1. bare W(110), HfCl4 adsorbed on a full inhibitor layer of octylphosphonic acid (bound by OctPO3H2 → PC8H18O3* + ½ H2; 5.4 per nm²), 1.48 nm² cell, gas at 10 Pa: transition-state theory on rev-vdW-DF2//r2SCAN+rVV10 (remark: not checked against measurements; with estimated vibrations) log₁₀ of the equilibrium fractional surface coverage of the undissociated molecule at 250 °C, reactions excluded -9.2
2. amorphous SiO2 with 4.1 OH per nm², reaction Mo(CO)6 → Mo(CO)5* + CO at a full inhibitor layer of (dimethylamino)dimethyl(octyl)silane (bound by SiMe2(nOct)(NMe2) + H* → SiC10H23* + C2H7N; 2.8 per nm²), less one molecule per cell,, 1.45 nm² cell, gas at 10 Pa: transition-state theory on r2SCAN+rVV10 (remark: not checked against measurements; one patch of a glass that a learned potential made; the reference layer relaxed to a lower form; the slab has a lower form; with estimated vibrations) log10 of the desorption rate constant of the gaseous product in s⁻¹ at 250 °C 12.9, decadic logarithm of the reaction probability per incident molecule at 250 °C -14.9
3. bare TiN(100), reaction [C4H9S]* + TiBr4 → Br* + [C4H9S]TiBr3 at a full inhibitor layer of butanethiol (bound by BuSH → C4H9S* + ½ H2; 5.6 per nm²), 1.78 nm² cell: r2SCAN+rVV10 (remark: not checked against measurements; a higher saddle may lie on the way; from a constrained structure, not a true saddle; the reference layer relaxed to a lower form; the top may be a constrained point on the way into the layer) transition-state energy referenced to the reactants at infinite separation 2.31 eV
4. hydroxylated monoclinic HfO2(-111) surface with 2.3 terminal and 2.3 bridging OH groups per nm², bis(cyclopentadienyl)ruthenium adsorbed, 1.31 nm² periodic slab model: transition-state theory on rev-vdW-DF2//r2SCAN+rVV10 (remark: not checked against measurements; the reference surface relaxed to a lower form) Arrhenius E_des for intact molecular desorption at 250 °C 0.54 eV, 150 °C rate constant for desorption as the intact molecule, as log10(k/s⁻¹) 9.9, 250 °C rate constant for desorption as the intact molecule, as log10(k/s⁻¹) 11.2, 350 °C rate constant for desorption as the intact molecule, as log10(k/s⁻¹) 12.0, 450 °C rate constant for desorption as the intact molecule, as log10(k/s⁻¹) 12.5
5. clean (0001) surface of ruthenium, reaction MeSO3H → CH3O3S* + H* (by C-H scission; MeSO3H = methanesulfonic acid), 1.01 nm² slab cell, gas phase at 10 Pa: transition-state theory on optB88-vdW//r2SCAN+rVV10 (remark: r2SCAN+rVV10 missed its lab check on sticking probabilities; a lower, reacted state exists; assumes that the H is carried off; with estimated vibrations) log10 of net reaction events per site per second at 150 °C, disregarding competing reactions 2.9, log10 of net reaction events per site per second at 250 °C, disregarding competing reactions 2.3, log10 of net reaction events per site per second at 350 °C, disregarding competing reactions 1.9, log10 of net reaction events per site per second at 450 °C, disregarding competing reactions 1.7
6. wurtzite CoO(0001) with 5.7 bridging OH per nm² (a model of native cobalt oxide), reaction C3H9OSi* + H2 → C3H10OSi + H* at a full inhibitor layer of (dimethylamino)trimethylsilane (bound by SiMe3(NMe2) + H* → SiC3H9* + C2H7N; 2.8 per nm²), 1.40 nm² periodic slab model: HSE06-D3(BJ)//r2SCAN+rVV10 (remark: r2SCAN+rVV10 missed its lab check on layers' densities and losses) transition-state energy referenced to the reactants at infinite separation 0.75 eV, largest barrier from a minimum on the path itself 0.70 eV, energy change of reaction from isolated reactants to adsorbed products 0.61 eV, reaction energy including product desorption, relative to the separated reactants 1.72 eV, by-product desorption energy 1.11 eV
7. clean (111) surface of copper, RuO4 adsorbed on a full inhibitor layer of butyl(dimethylamino)dimethylsilane (bound by SiMe2(nBu)(NMe2) → SiC8H20N* + ½ H2; 1.3 per nm²), less one molecule per cell,, 1.48 nm² slab cell, gas phase at 10 Pa: transition-state theory on optB88-vdW//r2SCAN+rVV10 (remark: not checked against measurements; a better pose may have been missed; with estimated vibrations) log₁₀ of the equilibrium fractional surface coverage of the undissociated molecule at 250 °C, reactions excluded 0.0
8. Ge(100)-2×1:H, with a single H on every dimer atom, reaction Ge-H* + MoOCl4 → Ge-Cl* + MoHOCl3, 1.28 nm² slab cell, gas phase at 10 Pa: transition-state theory on r2SCAN+rVV10 (remark: this method missed its lab check on sticking probabilities) common logarithm of the rate coefficient for the reverse process (per second) at 250 °C 8.9, decadic logarithm of the reaction probability per incident molecule at 250 °C -4.2
9. a-MoO3 with 4.1 OH/nm² (Mo native oxide model), reaction O-[C3H9Si]* + Ru(EtCp)2 → O-Ru(EtCp)* + [C3H9Si]EtCp (Ru(EtCp)2 = bis(ethylcyclopentadienyl)ruthenium) at a full inhibitor layer of (dimethylamino)trimethylsilane (bound by SiMe3(NMe2) + H* → SiC3H9* + C2H7N; 2.7 per nm²), less one molecule per cell,, 1.46 nm² periodic slab model: r2SCAN+rVV10 (remark: not checked against measurements; a lower path may exist; a structure isn't fully relaxed; from a constrained structure, not a true saddle; its electronic state is in doubt; one patch of a glass that a learned potential made) transition-state energy referenced to the reactants at infinite separation 4.56 eV, E_TS − E_IS, with the adsorbed state as initial state (IS) 5.68 eV
10. clean (110) surface of molybdenum, reaction C2H5* → C2H4 + H* at a full inhibitor layer of iodoethane (bound by EtI → C2H5* + I*; 2.6 per nm²), 1.54 nm² periodic slab model: transition-state theory on optB88-vdW//r2SCAN+rVV10 (remark: r2SCAN+rVV10 missed its lab check on layers' densities and losses) Arrhenius activation energy E_a,f of the forward step, T = 250 °C 0.24 eV, 250 °C rate constant in the forward direction, as log10(k/s⁻¹) 10.9, common logarithm of the rate coefficient for the reverse process (per second) at 250 °C 10.6, E_a,des of the gaseous product at 250 °C (Arrhenius) 0.96 eV, log10 of the desorption rate constant of the gaseous product in s⁻¹ at 250 °C 8.1
11. (2×1)-reconstructed Si(100) with each dimer capped by one NH2 and one H (NH2 groups all on the same side of the row), reaction Ru(tmm)(CO)3 → Ru(tmm)(CO)2* + CO (Ru(tmm)(CO)3 = tricarbonyl(trimethylenemethane)ruthenium) at a full inhibitor layer of butanethiol (bound by BuSH + NH2* → C4H9S* + NH3; 3.4 per nm²), less one molecule per cell,, 1.18 nm² periodic slab model: rev-vdW-DF2//r2SCAN+rVV10 (remark: not checked against measurements) energy change of reaction from isolated reactants to adsorbed products 1.13 eV
12. amorphous Si3N4 with 4.3 NH2 and 4.3 NH per nm², tetrakis(dimethylamido)hafnium adsorbed on a full inhibitor layer of phenol (bound by phenol → C6H5O* + H*; 1.7 per nm²), 1.16 nm² cell, gas at 10 Pa: transition-state theory on HSE06-D3(BJ)//r2SCAN+rVV10 (remark: not checked against measurements; one patch of a glass that a learned potential made; the slab has a lower form; with estimated vibrations) log₁₀ of the equilibrium fractional surface coverage of the undissociated molecule at 250 °C, reactions excluded -4.1
13. amorphous Al2O3 surface with an OH density of 7.2 nm⁻², reaction O-H* + InMe3 → O-InMe2* + CH4 (InMe3 = trimethylindium) at a full inhibitor layer of aniline (bound by aniline + OH* → C6H6N* + H2O; 4.5 per nm²), 1.11 nm² periodic slab model: optB88-vdW//r2SCAN+rVV10 (remark: not checked against measurements; one patch of a glass that a learned potential made; the slab has a lower form) transition-state energy referenced to the reactants at infinite separation 0.96 eV, E_TS − E_IS, with the adsorbed state as initial state (IS) 1.52 eV, E_TS(inhibited) − E_TS(uninhibited), each at its best site 1.84 eV, energy change of reaction from isolated reactants to adsorbed products 0.22 eV, reaction energy including product desorption, relative to the separated reactants -1.51 eV
14. pristine NiSi(010) in the Pnma setting, where b is the smallest lattice parameter, reaction Hf(NMe2)4 → Hf(NMe2)3* + NMe2* (Hf(NMe2)4 = tetrakis(dimethylamido)hafnium) at a full inhibitor layer of aniline (bound by aniline → C6H6N* + H*; 2.7 per nm²), 1.13 nm² slab cell, gas phase at 10 Pa: transition-state theory on optB88-vdW//r2SCAN+rVV10 (remark: not checked against measurements; from a constrained structure, not a true saddle; the product can fall back, so it assumes a further step that takes 1 s; the slab has a lower form; with estimated vibrations) log10 of net reaction events per site per second at 150 °C, disregarding competing reactions -36.1, log10 of net reaction events per site per second at 250 °C, disregarding competing reactions -33.1, log10 of net reaction events per site per second at 350 °C, disregarding competing reactions -31.1